First-principles data

compound & system & method & remark & log10 of the equilibrium fractional coverage by the intact molecule, ignoring reactions (250 °C) \\
\hline
pristine Mo(110) & Mo(C6H6)2 adsorbed on a full inhibitor layer of acetylacetone (enol) (bound by Hacac → C5H7O2* + ½ H2; 3.3 per nm²), 1.54 nm² cell, gas at 10 Pa & transition-state theory on r2SCAN+rVV10 & not checked against measurements; a structure isn't fully relaxed; with estimated vibrations & -7.9 \\
a-SiO$_{2}$ (4.1 OH/nm²) & bis(acetylacetonato)dicarbonylruthenium adsorbed on a full inhibitor layer of bis(dimethylamino)dimethylsilane (bound by SiMe2(NMe2)2 + H* → SiC4H12N* + C2H7N; 2.1 per nm²), 1.45 nm² cell, gas at 10 Pa & transition-state theory on optB88-vdW//r2SCAN+rVV10 & not checked against measurements; one patch of a glass that a learned potential made; the slab has a lower form; with estimated vibrations & -5.1 \\